formula; space group; case; method; remark; result
PtSi; Pnma, No. 62; self-supporting film (orientation (100), thickness 0.56 nm), 8 atomic layers, both faces Si-terminated and cut 0.96 Å above the next Pt layer; r2SCAN meta-GGA; this method missed its lab check on elements' work functions; Φ 5.18 eV
AlNi; Pm-3m, No. 221; suspended 0.61 nm diameter [110]-oriented nanowire, 10 atoms per repeat, as Al5Ni5; PBEsol on rescaled r2SCAN geometries; this method missed its lab check on elements' work functions; Φ 4.31 eV
Mo(100) slab, initially bare, with Cl surface coverage of 5.1 atoms per square nanometre; -; 0.79 nm² cell; r2SCAN+rVV10; "a rebuilt layer, which a real surface needn't reach; r2SCAN+rVV10's magnetism here may be an artefact; this method missed its lab check on level shifts"; "electron work function 5.00 eV; shift in work function (ΔΦ) caused by the surface modification 0.85 eV"
CoSi2; Fm-3m; free-standing 0.75 nm thick (110) film, 4 atomic layers, with 5 Cl atoms/nm² adsorbed in an ordered layer on the top face; r2SCAN meta-GGA; this method missed its lab check on elements' work functions; work function Φ averaged over both faces 5.02 eV
AlIr; Pm-3m, No. 221; self-supporting film (orientation (110), thickness 1.91 nm), 9 atomic layers; PBEsol on rescaled r2SCAN geometries; this method missed its lab check on elements' work functions; Φ 5.13 eV
TiSi2; Fddd, No. 70; suspended 0.47 nm diameter [100]-oriented nanowire, with a the shortest axis and c the longest, 6 atoms per repeat, as Ti2Si4; r2SCAN meta-GGA; "this method missed its lab check on elements' work functions; partly reconstructed from the ideal cut; magnetic here, unlike the bulk, perhaps spuriously; counted from a Fermi level inside its gap"; Φ 4.05 eV
an adlayer of Cp on Ir(211); -; 1.82 nm² cell; rev-vdW-DF2; -; "work function at a coverage of 3.8 per nm² 3.99 eV; layer-averaged Bader charge of the adsorbates at a surface density of 3.8 nm⁻² -0.28 e"
WSi2; I4/mmm; free-standing 0.8 nm diameter [100] nanowire, 12 atoms per repeat, as W4Si8; r2SCAN meta-GGA; this method missed its lab check on elements' work functions; Φ 4.63 eV
Ru(0001) slab, initially bare, with N surface coverage of 1.3 atoms per square nanometre; -; 0.76 nm² cell; rev-vdW-DF2//r2SCAN+rVV10; r2SCAN+rVV10 missed its lab check on level shifts; "electron work function 5.34 eV; shift in work function (ΔΦ) caused by the surface modification 0.11 eV"
Al(110) slab, initially bare, with Cl surface coverage of 6.7 atoms per square nanometre; -; 0.90 nm² cell; rev-vdW-DF2//r2SCAN+rVV10; r2SCAN+rVV10 missed its lab check on level shifts; "electron work function 5.26 eV; shift in work function (ΔΦ) caused by the surface modification 1.00 eV"
Nb grown pseudomorphically on Rh(111); -; 2 monolayers; r2SCAN+rVV10; the slab's magnetism may be an artefact; "electron work function 5.32 eV; minimum first-layer–substrate Rh distance 2.74 Å; Bader partial charge per atom in the first layer 0.41 e; layer-resolved Hirshfeld spin moment per atom of the top layer, absolute value 0.00 μB; d-band center of the top layer relative to the Fermi level 0.93 eV"
NiSi; Pnma, No. 62; self-supporting film (orientation (100), thickness 3.07 nm), 48 atomic layers, both faces Si-terminated and cut 0.87 Å above the next Ni layer; r2SCAN meta-GGA; this method missed its lab check on elements' work functions; Φ 4.92 eV
one Mn atom on free-standing graphene with a single C vacancy, at 6% biaxial tension; -; where it lands, in a periodic sheet of 71 atoms; r2SCAN+rVV10; -; work function of the atom-bearing side 4.39 eV
CHC adlayer on the Hf/N-terminated HfN(100) surface; -; 1.03 nm² cell; rev-vdW-DF2; -; "work function at a coverage of 2.9 per nm² 3.83 eV; layer-averaged Bader charge of the adsorbates at a surface density of 2.9 nm⁻² -0.86 e; work function at a coverage of 4.9 per nm² 4.01 eV; layer-averaged Bader charge of the adsorbates at a surface density of 4.9 nm⁻² -0.75 e; work function at a coverage of 5.8 per nm² 3.93 eV; layer-averaged Bader charge of the adsorbates at a surface density of 5.8 nm⁻² -0.77 e"
CH2CHCH2-covered Pt(111); -; 1.29 nm² cell; rev-vdW-DF2; -; "work function at a coverage of 0.8 per nm² 5.31 eV; layer-averaged Bader charge of the adsorbates at a surface density of 0.8 nm⁻² 0.08 e; work function at a coverage of 1.6 per nm² 4.84 eV; layer-averaged Bader charge of the adsorbates at a surface density of 1.6 nm⁻² 0.03 e; work function at a coverage of 2.3 per nm² 4.49 eV; layer-averaged Bader charge of the adsorbates at a surface density of 2.3 nm⁻² -0.01 e"
one In atom on free-standing graphene with a single C vacancy, at 6% biaxial tension; -; where it lands, in a periodic sheet of 71 atoms; r2SCAN+rVV10; -; work function of the atom-bearing side 4.65 eV
one tantalum atom on an unsupported 1T-phase TiS2 monolayer with one sulfur vacancy on the upper side; -; where it lands from above, in a periodic sheet of 47 atoms; r2SCAN+rVV10; -; work function of the atom-bearing side 4.91 eV
an adlayer of MoCp on Si-terminated Mo3Si(110); -; 1.35 nm² cell; rev-vdW-DF2; -; "work function at a coverage of 3.0 per nm² 3.78 eV; layer-averaged Bader charge of the adsorbates at a surface density of 3.0 nm⁻² 0.15 e; work function at a coverage of 4.4 per nm² 3.69 eV; layer-averaged Bader charge of the adsorbates at a surface density of 4.4 nm⁻² 0.06 e"
an adlayer of CHC on Al/Rh-terminated RhAl(110); -; 1.01 nm² cell; rev-vdW-DF2; -; "work function at a coverage of 1.0 per nm² 4.88 eV; layer-averaged Bader charge of the adsorbates at a surface density of 1.0 nm⁻² -1.20 e; work function at a coverage of 2.0 per nm² 4.69 eV; layer-averaged Bader charge of the adsorbates at a surface density of 2.0 nm⁻² -1.15 e; work function at a coverage of 4.0 per nm² 4.42 eV; layer-averaged Bader charge of the adsorbates at a surface density of 4.0 nm⁻² -1.13 e"
an adlayer of NH on Mo/N-terminated β-Mo2N(001); -; 1.08 nm² cell; rev-vdW-DF2; at best metastable in rev-vdW-DF2; "work function at a coverage of 14.8 per nm² 4.08 eV; layer-averaged Bader charge of the adsorbates at a surface density of 14.8 nm⁻² -0.73 e"
CoAl; Pm-3m; free-standing 1.22 nm thick (111) film, 15 atomic layers, both faces Al-terminated; DFT (PBEsol); this method missed its lab check on elements' work functions; Φ 4.60 eV
an adlayer of atomic F on Al-terminated Al3Ti(110); -; 1.4 nm² cell; rev-vdW-DF2; lies above a mixture of thinner and denser layers in rev-vdW-DF2; "work function at a coverage of 2.1 per nm² 4.47 eV; layer-averaged Bader charge of the adsorbates at a surface density of 2.1 nm⁻² -0.98 e; work function at a coverage of 4.3 per nm² 4.62 eV; layer-averaged Bader charge of the adsorbates at a surface density of 4.3 nm⁻² -0.98 e"
clean TiN(100); -; full inhibitor layer of 1,2-ethanedithiol (bound by ethanedithiol → C2H5S2* + ½ H2), 1.78 nm² cell, 3.4 molecules per nm²; r2SCAN+rVV10; -; workfunction 3.09 eV
tungsten (110) substrate carrying an adsorbed layer of atomic zinc; -; 1.14 nm² cell; rev-vdW-DF2; -; "work function at a coverage of 18.4 per nm² 4.37 eV; layer-averaged Bader charge of the adsorbates at a surface density of 18.4 nm⁻² -0.04 e"